Computed values

| crystal | space group | functional | result |
|---|---|---|---|
| rhombohedral potassium lanthanum sulfide | No. 166 | r²SCAN+rVV10 shifted to the HSE06 gap | refractive index extrapolated to infinite wavelength 2.13; ε$_{∞}$ 4.55; refractive index at a wavelength of 589 nm 2.23; birefringence in the long-wavelength limit 0.116; birefringence value (Δn) at λ = 589 nm 0.141; Abbe number V$_{d}$ 15 |
| tetragonal Np$_{2}$K$_{3}$O$_{5}$F$_{2}$ | No. 139 | r²SCAN shifted to the HSE06 gap | refractive index extrapolated to infinite wavelength 1.89; ε$_{∞}$ 3.56; refractive index at a wavelength of 589 nm 2.01; birefringence in the long-wavelength limit 0.200; birefringence value (Δn) at λ = 589 nm 0.280; E$_{onset}$ (direct absorption, α = 1/μm) 2.69 eV |